First-principles data

At the r2SCAN meta-GGA level, an O atom (bonded to 2 Ga and 1 Zn; 3.49 Å from the defect) at an O vacancy (charge +2; the missing O was bonded to 1 Ga and 2 Zn; nearest metals Zn at 2.0 Å, Zn at 2.0 Å, Ga at 2.6 Å, Ga at 2.9 Å and In at 3.7 Å) in InGaZnO4 in the amorphous phase (remark: not checked against measurements; a learned potential made the glass; includes a lasting rearrangement of the glass; without the cell's charged background, about 0.2 eV higher per unit of positive charge; with the core hole its sign may differ) shows an initial-state O 1s binding energy relative to the average for oxygen in the defect-free film of 0.03 eV and an initial-state O 1s core-level binding energy shift relative to the same atom in the defect-free structure of 0.18 eV.